DFT (LDA) gives a sheet of Al8Te4SeS3 (remark: doubtful) a conduction band minimum below the vacuum level of 4.15 eV. TPSS predicts that a two-dimensional crystal of Si3H (H → Br in the outermost H layer) has a conduction band minimum below the vacuum level of 4.43 eV. DFT (r2SCAN) gives a two-dimensional crystal of WMoSTe3 (C2/m, monoclinic) (layer number N = 1) (remark: doubtful) a conduction band minimum below the vacuum level of 3.58 eV. DFT-PBE predicts that a (110) film of Na2Te (about 8 Å thick, with Ag for the outermost Na) has a conduction band minimum below the vacuum level of 4.94 eV. When CdTe (F-43m) is measured, the electron affinity is 4.4 eV (approximate value). RPBE+D3 predicts that the (110) surface of zinc-blende CdTe (F-43m) (9.4 Å film) has a conduction band minimum below the vacuum level of 3.67 eV. DFT-PBEsol gives a (1 0 0)-oriented surface of PbCdSe2 (Pmn21, orthorhombic) (6.1 Å slab) a conduction band minimum below the vacuum level of 4.22 eV. r2SCAN+rVV10 predicts that a (11-20)-oriented surface of ZnHgTe2 (R3m, rhombohedral) (9.0 Å slab) has a conduction band minimum below the vacuum level of 3.88 eV. DFT (LDA) gives a two-dimensional crystal of Sb4Se3Te3 (Cm, monoclinic) (layer number N = 1) (remark: doubtful) a conduction band minimum below the vacuum level of 4.81 eV. HSE06@PBE predicts that a two-dimensional crystal of Bi2Sb2SeTe5 (Pm, monoclinic) (layer number N = 1) (remark: doubtful) has a conduction band minimum below the vacuum level of 4.10 eV. PBE+D3(BJ) gives a (11-20)-oriented surface of CdZnTe2 (P3m1, trigonal) (6.8 Å slab) a conduction band minimum below the vacuum level of 3.24 eV. DFT-PBE predicts that a (1 0 0)-oriented surface of In2AlP2As (Imm2, orthorhombic) (4.2 Å slab) has a conduction band minimum below the vacuum level of 3.58 eV. DFT (LDA) predicts that a two-dimensional crystal of MoSSe (Cm, monoclinic) (layer number N = 1) has a conduction band minimum below the vacuum level of 4.34 eV. LAK gives a (0 1 0)-oriented surface of PbCd4S5 (C2/m, monoclinic) (7.8 Å slab) a conduction band minimum below the vacuum level of 3.99 eV. DFT-PBEsol predicts that a (0 1 0)-oriented surface of GeSi5 (Imm2, orthorhombic) (5.8 Å film with H-terminated surfaces) has a conduction band minimum below the vacuum level of 3.33 eV. When AlN (P63mc) is measured, the electron affinity is 1.9 eV. SCAN predicts that a sheet of AlN (P-6m2) (3 layers) has a conduction band minimum below the vacuum level of 2.41 eV. Measurements on SnSe2 (P-3m1) find an electron affinity of 5.18 eV (n-type). DFT (r2SCAN) gives a (0 0 1)-oriented surface of SnSe2 (Fd-3m, cubic) (11.1 Å slab) a conduction band minimum below the vacuum level of 5.46 eV.